Ge₃Bi₁₀Se₂Te₂₁ (No. 143), far pair; SevenNet-0 (machine-learned potential) (remark: doubtful: it includes the strain energy of another functional's geometry); pair interaction energy (negative = attractive) 0.103 eV
GaZn₇Ag₃Sr₃ (No. 1), close pair; DFT (PBEsol) (remark: doubtful: the reference from which the result counts may be unsound); pair interaction energy (negative = attractive) 0.035 eV
Rh₁₁MoTi₄ (No. 38), close pair; PET-MAD-S 1.6 (machine-learned potential); pair interaction energy (negative = attractive) 0.061 eV
Sn₄AuAg₉ (No. 1), far pair; MACE-MPA-0 (machine-learned potential); pair interaction energy (negative = attractive) 0.003 eV
SnIn₅Se₆ (No. 8), far pair; r2SCAN meta-GGA (remark: doubtful); pair interaction energy (negative = attractive) 0.767 eV
Ta₄B₇P (No. 25), middle pair; HSE06 hybrid DFT (remark: doubtful: it includes the strain energy of another functional's geometry); pair interaction energy (negative = attractive) -1.017 eV
Au₂Ir₆TaY₇ (No. 107), close pair; r2SCAN+SOC (remark: doubtful: it includes the strain energy of another functional's geometry); pair interaction energy (negative = attractive) -0.705 eV
Ga7CuTe9 (P1), far pair; HSE06 hybrid DFT (remark: doubtful: it includes the strain energy of another functional's geometry); pair interaction energy (negative = attractive) -3.517 eV
SnAl₅W₂Hf₄ (No. 5), middle pair; HSE06 hybrid DFT (remark: doubtful: it includes the strain energy of another functional's geometry); pair interaction energy (negative = attractive) -0.063 eV
La₃Sr₃Na₃O₂F₁₆ (No. 1), far pair; HSE06 hybrid DFT (remark: doubtful: the reference from which the result counts may be unsound); pair interaction energy (negative = attractive) -0.034 eV
CuMg₇Si₄ (No. 8), middle pair; CHGNet 0.3.0 (machine-learned potential); pair interaction energy (negative = attractive) 0.194 eV
Be3Cd12As2Se13 (P1), close pair; OFR2 (remark: doubtful: it includes the strain energy of another functional's geometry); pair interaction energy (negative = attractive) -0.973 eV
Bi₂Ag₄Sb₂TeSe₇ (No. 1), middle pair; r2SCAN meta-GGA (remark: doubtful: the reference from which the result counts may be unsound); pair interaction energy (negative = attractive) 0.011 eV
Ga7CoN8 (Fmmm), close pair; HSE06 hybrid DFT (remark: doubtful: it includes the strain energy of another functional's geometry); pair interaction energy (negative = attractive) -0.054 eV
Ba4Te2PS7 (P1), close pair; BEEF-vdW (remark: doubtful: it includes the strain energy of another functional's geometry); pair interaction energy (negative = attractive) -3.791 eV
Mn₃Ag₃Na₃Te₅S (No. 143), far pair; r2SCANh (remark: not the ground state; doubtful: it includes the strain energy of another functional's geometry); pair interaction energy (negative = attractive) -0.041 eV
Rb6Zn3PTe5 (P1), middle pair; SevenNet-l3i5 (machine-learned potential); pair interaction energy (negative = attractive) 0.075 eV
La4Ni3CO7 (Cmme), close pair; MACE-MPA-0 (machine-learned potential); pair interaction energy (negative = attractive) -0.734 eV
Ir4ZnSn7 (Amm2), middle pair; vdW-DF3-opt1 (remark: doubtful: it includes the strain energy of another functional's geometry); pair interaction energy (negative = attractive) 0.080 eV
Ni₁₆Cu₂Al₂₇ (No. 12), close pair; PET-MAD-S 1.6 (machine-learned potential); pair interaction energy (negative = attractive) 0.065 eV
ReNb₈N₉ (No. 160), far pair; r2SCAN meta-GGA (remark: doubtful: the cell, or its vacuum, may be too small for this result); pair interaction energy (negative = attractive) 0.765 eV
Pd₉Te₁₆N₂ (No. 160), far pair; N12 (remark: doubtful: it includes the strain energy of another functional's geometry); pair interaction energy (negative = attractive) -0.148 eV
Hf₂Ca₂Ge₂O₉Cl (No. 1), far pair; r2SCAN+D3(BJ)+SOC (remark: doubtful: it includes the strain energy of another functional's geometry); pair interaction energy (negative = attractive) -2.717 eV
In₆Ga₁₂As₃Bi₂Sb₁₃ (No. 157), middle pair; r2SCAN meta-GGA (remark: doubtful: the reference from which the result counts may be unsound); pair interaction energy (negative = attractive) -0.064 eV